r2SCAN run on IrRh (space group Pmmn, orthorhombic) finished: lattice constant a = 2.699 Å, lattice constant b = 3.823 Å, lattice constant c = 5.406 Å
r2SCAN run on Y2Ge (space group P31m, trigonal), Pb_Ge center (site 2 of 2), 1 in every 9 substituted finished: lattice constant a = 7.983 Å, lattice constant c = 4.276 Å, mean distance from the doped site to its 9 nearest neighbours = 3.238 Å, change in volume per atom = 1.796 %
r2SCAN run on Sc4CSn2 (space group I4/mmm, tetragonal) finished: lattice constant a = 4.451 Å, lattice constant c = 14.95 Å
r2SCAN run on BaSrPt8B2 (space group P6/mmm, hexagonal), Ga_B center, 1 in every 6 substituted finished: lattice constant a = 5.614 Å, lattice constant c = 7.648 Å, mean distance from the doped site to its 6 nearest neighbours = 2.431 Å, change in volume per atom = 2.323 %
r2SCAN+D3(BJ) run on CdSn7O8 (space group P4mm), Li substituting for Sn (site 1 of 7), 1 in 14 finished: lattice constant a = 3.799 Å, lattice constant c = 18.65 Å, mean distance from the doped site to its 4 nearest neighbours = 1.997 Å, change in volume per atom = -1.333 %
r2SCAN run on Ta2O5 (space group Cmmm, orthorhombic), Ir_Ta center, 1 in every 8 substituted finished: lattice constant a = 3.863 Å, lattice constant b = 12.93 Å, lattice constant c = 3.841 Å, mean distance from the doped site to its 6 nearest neighbours = 1.953 Å, change in volume per atom = -0.580 %
r2SCAN run on Y8ZnAl2 (space group P-1, triclinic), Lu_Y center (next to 2 Al, 10 Y and 1 Zn), 1 in every 24 substituted finished: lattice constant a = 5.086 Å, lattice constant b = 6.732 Å, lattice constant c = 9.573 Å, mean distance from the doped site to its 13 nearest neighbours = 3.507 Å, change in volume per atom = -0.521 %
r2SCAN run on Ga2Al5N7 (space group Imm2, orthorhombic), O_N center (site 2 of 4), x_O = 14.3% finished: lattice constant a = 3.133 Å, lattice constant b = 21.88 Å, lattice constant c = 4.407 Å, mean distance from the doped site to its 4 nearest neighbours = 1.959 Å, change in volume per atom = 0.891 %
r2SCAN run on YSc4Ir5 (space group P4/mmm, tetragonal), Hf_Sc center (8-fold site), 1 in every 16 substituted finished: lattice constant a = 3.176 Å, lattice constant c = 17.09 Å, mean distance from the doped site to its 8 nearest neighbours = 2.775 Å, change in volume per atom = 0.323 %
PBEsol run on double perovskite Ba2InTaO6, Sr_Ba center, 1 in every 8 substituted finished: lattice constant a = 8.256 Å, mean distance from the doped site to its 12 nearest neighbours = 2.894 Å, change in volume per atom = -0.522 %
r2SCAN run on In5GaN6 (space group P2, monoclinic), Al_In center (site 2 of 3), 1 in every 10 substituted finished: lattice constant a = 4.859 Å, lattice constant b = 4.859 Å, lattice constant c = 7.710 Å, mean distance from the doped site to its 4 nearest neighbours = 1.948 Å, change in volume per atom = -3.166 %
r2SCAN run on Y2Sc2GaN5 (space group R-3m, rhombohedral), In_Sc center, 1 in every 6 substituted finished: lattice constant a = 3.283 Å, lattice constant c = 39.71 Å, mean distance from the doped site to its 6 nearest neighbours = 2.336 Å, change in volume per atom = 0.772 %
r2SCAN run on Ni3Si (space group P6_3/mmc, hexagonal), Al_Ni center, 1 in every 18 substituted finished: lattice constant a = 4.956 Å, lattice constant c = 3.991 Å, mean distance from the doped site to its 12 nearest neighbours = 2.487 Å, change in volume per atom = 1.413 %
r2SCAN run on Hf4InGaN2 (space group P-6m2, hexagonal) finished: lattice constant a = 3.217 Å, lattice constant c = 14.33 Å
r2SCAN run on HfTi2Te6, sheet finished: lattice constant a = 6.713 Å, height between the outermost atoms = 3.420 Å
HSE06 run on Ba2GeO4 (space group Ama2, orthorhombic) finished: lattice constant a = 8.188 Å, lattice constant b = 10.11 Å, lattice constant c = 6.070 Å, density = 5.437 g/cm³, mean distance to the nearest neighbour = 1.989 Å, mean distance from Ge to its 4 nearest neighbours = 1.762 Å; vs measured: Ba2GeO4 (orthorhombic, Pnma): density 5.71 g/cm³
r2SCAN run on Sn7Ge2Si7 (space group P2, monoclinic), Bi_Sn center (site 4 of 5), 1 in every 14 substituted finished: lattice constant a = 5.981 Å, lattice constant b = 6.017 Å, lattice constant c = 11.92 Å, mean distance from the doped site to its 4 nearest neighbours = 2.710 Å, change in volume per atom = 1.203 %
r2SCAN run on AgGaTe2 (space group I-42d, tetragonal), W_Ag center, 1 in every 8 substituted finished: lattice constant a = 6.336 Å, lattice constant c = 12.31 Å, mean distance from the doped site to its 4 nearest neighbours = 2.603 Å, change in volume per atom = 0.565 %
r2SCAN run on K2TaNbO6 (space group Cm) finished: lattice constant a = 5.674 Å, lattice constant b = 5.665 Å, lattice constant c = 7.996 Å
r2SCAN run on stannite-type Cu2HgSnTe4, Fe_Cu center, 1 in every 8 substituted finished: lattice constant a = 6.279 Å, lattice constant c = 12.39 Å, mean distance from the doped site to its 4 nearest neighbours = 2.625 Å, change in volume per atom = 0.801 %
r2SCAN run on Ru2Al3 (space group I4/mmm), Bi substituting for Ru, 1 in 10 finished: lattice constant a = 3.145 Å, lattice constant c = 14.36 Å, mean distance from the doped site to its 14 nearest neighbours = 2.943 Å, change in volume per atom = 5.011 %
PBEsol run on Ce4Fe3B6 (space group R-3m, rhombohedral) finished: lattice constant a = 5.196 Å, lattice constant c = 21.13 Å
PBEsol run on RuCuAl4 (space group P4/mmm), under +0.75% of biaxial strain in the (001) plane finished: lattice constant a = 4.138 Å, lattice constant c = 5.731 Å
PBEsol run on Ga3AlN4 (space group I-42m) finished: lattice constant a = 4.470 Å, lattice constant c = 8.936 Å
r2SCAN run on Zn6S3Se2Te (space group Cm, monoclinic), P_S center (site 2 of 3), 1 in every 9 substituted finished: lattice constant a = 14.74 Å, lattice constant b = 3.911 Å, lattice constant c = 9.511 Å, mean distance from the doped site to its 4 nearest neighbours = 2.302 Å, change in volume per atom = -0.131 %
r2SCAN run on CaTiSb2 (space group R-3m, rhombohedral), Ga_Ti center, 1 in every 7 substituted finished: lattice constant a = 4.128 Å, lattice constant c = 21.68 Å, mean distance from the doped site to its 6 nearest neighbours = 2.892 Å, change in volume per atom = 1.211 %
r2SCAN run on InGa2Al3N6 (space group P31m, trigonal) finished: lattice constant a = 5.545 Å, lattice constant c = 5.188 Å
r2SCAN run on Ag4HgGe2S7 (space group Cc, monoclinic), Ga_Ge center (site 1 of 2), 1 in every 4 substituted finished: lattice constant a = 17.63 Å, lattice constant b = 6.822 Å, lattice constant c = 10.58 Å, mean distance from the doped site to its 4 nearest neighbours = 2.283 Å, change in volume per atom = 0.113 %
r2SCAN run on Sr2AsCl (space group R-3m, rhombohedral) finished: lattice constant a = 4.513 Å, lattice constant c = 21.29 Å, density = 3.789 g/cm³, mean distance to the nearest neighbour = 3.104 Å, shortest distance between two atoms = 3.051 Å
r2SCAN run on L12 TiRh3, Sr_Rh center, 1 in every 24 substituted finished: lattice constant a = 3.863 Å, mean distance from the doped site to its 12 nearest neighbours = 2.870 Å, change in volume per atom = 3.360 %
r2SCAN run on Ba2MgAu4Zn3 (space group P-4m2, tetragonal) finished: lattice constant a = 4.683 Å, lattice constant c = 10.62 Å
r2SCAN run on Ge10SiC (space group Cm, monoclinic) finished: lattice constant a = 14.39 Å, lattice constant b = 3.856 Å, lattice constant c = 9.251 Å